Computed values

crystal, case, functional, "shortest F–In separation, defect charge -1 [angstrom]"
indium(III) nitride, fluorine interstitial defect (F_i), r2SCAN meta-GGA, 2.24